At the DFT (PBEsol) level, WMoRu6 [P-6m2] (remark: without LO-TO splitting) shows a highest zone-center phonon of 244 cm⁻¹. At the EAM (force field) level, W6PtCo [Pm-3] shows a shear modulus (Hill average) of 123.0 GPa, a Young's modulus (Hill average) of 320.4 GPa, an elastic constant C11 of 509.7 GPa, an elastic constant C12 of 151.5 GPa and an elastic constant C44 of 95.21 GPa. As measured, S (orthorhombic, Fddd) has a bulk modulus of 7.7 GPa. According to r2SCAN meta-GGA, S [P3121] has a bulk modulus of 12 GPa. At the r2SCAN meta-GGA level, HfZrTiN3 [P3m1] (+2.4% biaxial strain in the (0001) plane) shows a strain normal to the (0001) plane of -1.865 %. At the DFT (PBEsol) level, HfNbO4 [I-4m2] (remark: doubtful) shows a lattice constant c of 10.15 Å. At the DFT-LDA level, WVSeTe3 [P3m1] shows a magnetic moment of 0.11 μB per atom. According to PBE+D3(BJ), ScAl2P2As [P-6m2] has a formation energy of -0.33 eV per atom. According to revPBE, L12 Fe3Pt has an elastic Debye temperature of 190.4 K. At the DFT (PBE) level, PdCo [C2/m] shows a density of 10.32 g/cm³, a mean distance to the nearest neighbour of 2.538 Å, a lattice constant a of 8.937 Å, a lattice constant b of 2.680 Å, a lattice constant c of 4.566 Å and a β of the conventional cell of 103.3 °. According to DFT (PBEsol), Cd7HgS8 [Cm] (+1% biaxial strain in the (010) plane) has a lattice constant a of 13.60 Å, a lattice constant b of 8.173 Å, a lattice constant c of 7.232 Å, a density of 5.140 g/cm³, a mean distance to the nearest neighbour of 2.532 Å and a shortest distance from Hg to its first shell of neighbours of 2.553 Å. According to DFT (PBE), ZrCuInBi [P4/nmm] has a volume of 21.4 Å³ per atom. At the DFT-LDA level, Re4Se3Te5 [P3m1] shows a calculated band gap of 0.00 eV. According to HSEsol, an isolated sheet of SnSeTe (remark: doubtful: this k-mesh is coarse for a metal) has a work function of 5.44 eV. According to DFT (PBE), ZrTa2N3 [C2/m] has a mean distance from the Ta site to its 6 nearest neighbours of 2.220 Å. According to DFT (PBEsol), NiCu4 [R-3m] (+1.2% shear strain between [1-100] and [0001]) (remark: doubtful) has a shear stress of 0.662 GPa. At the DFT (PBE) level, YIn2GaO6 [R3] (-1% uniaxial strain along [1-100]) shows an electron effective mass of 0.25 electron masses. According to PET-OMAD-S (machine-learned potential), SnCdSSe [R3m] has a lowest optical phonon at the zone centre (negative if imaginary) of 74.34 cm⁻¹. At the r2SCAN meta-GGA level, Nb3Al5 [Pmmm] shows a density of states within about 0.2 eV of the Fermi level of 0.490 states/eV per atom. At the DFT (PBE) level, chalcopyrite MgSiN2 [I-42d] (+2.25% biaxial strain in the (001) plane) shows a strain normal to the (001) plane of -3.495 %. According to SevenNet-l3i5 (machine-learned potential), SiO2 [I4_1/amd] has an energy relative to the I-42d structure of 277.5 meV/atom. In the lab, HfAu2 (MoSi2 type, I4/mmm) at ambient pressure shows a = 3.527, c = 8.663 Å. According to DFT (PBEsol), HfAu2 [I4/mmm] (at 4 GPa) has a lattice constant a of 3.491 Å, a lattice constant c of 8.609 Å, a density of 18.12 g/cm³, a mean distance to the nearest neighbour of 2.850 Å, a shortest distance from Hf to its first shell of neighbours of 2.860 Å and a longest distance from Hf to its first shell of neighbours of 2.860 Å. At the rigid-ion Morse (force field) level, Mg2ZnO3 [P-3m1] (-1% uniaxial strain along [0001]) shows a volume of 9.3 Å³ per atom. At the DFT (PBEsol) level, Pb2FeNbO6 [Pmm2] (spins alternating (100) planes) shows a volume of 13.2 Å³ per atom. As measured, C (Fd-3m) has a shear modulus of 535.7 GPa (diamond, 298 K, isotropic average), a Young's modulus of 1000 GPa (diamond), a C11 of 1076 GPa (diamond, 300 K), a C12 of 125.2 GPa (diamond) and a C44 of 576 GPa (diamond, single crystal, 298 K, adiabatic). At the DFT (PBEsol) level, diamond (C) shows a shear modulus (Hill average) of 528.6 GPa, a Young's modulus (Hill average) of 1139 GPa, an elastic constant C11 of 1069 GPa, an elastic constant C12 of 139.0 GPa and an elastic constant C44 of 575.8 GPa. According to PET-MAD-S 1.6 (machine-learned potential), Zr2SiGe [Pmmm] (on the lattice of Ti2SiGe) has a lowest optical phonon at the zone centre (negative if imaginary) of 110.2 cm⁻¹. At the AM05 level, tetragonal WSi2 [I4/mmm] shows a density of states within about 0.2 eV of the Fermi level of 0.083 states/eV per atom. According to PBEsol0, an isolated sheet of BP has a calculated smallest direct gap of 1.943 eV. According to revTPSS, PbZrO3 [P4mm] has a calculated band gap of 2.18 eV. According to DFT (PBEsol), CrWN2 [P3m1] (P3m1 order with 6% unlike pairs) has a formation energy of -0.77 eV per atom. According to Stillinger-Weber (force field), Cd2SSe [P3m1] (+1% uniaxial strain along [0001]) has an energy relative to the unstrained cell of 0.804 meV/atom and a uniaxial stress, positive in tension of 0.983 GPa. According to PW91, MgHg4S4Se [R3m] has a formation energy of -0.56 eV per atom. According to DFT-LDA, half-Heusler LiZnAs has a shear modulus (Hill average) of 47.44 GPa, a Young's modulus (Hill average) of 114.9 GPa, an elastic constant C11 of 118.5 GPa, an elastic constant C12 of 40.07 GPa and an elastic constant C44 of 53.89 GPa.